According to r2SCAN meta-GGA, the (11-2) surface of Cu3Al10Se17 (space group C2) has a surface energy γ of 0.5 J m-2.

At the r2SCAN meta-GGA level, MnNb₃O₄ (space group Pm3̄n, cubic) shows a G of 107 GPa and a Young's modulus of 275 GPa.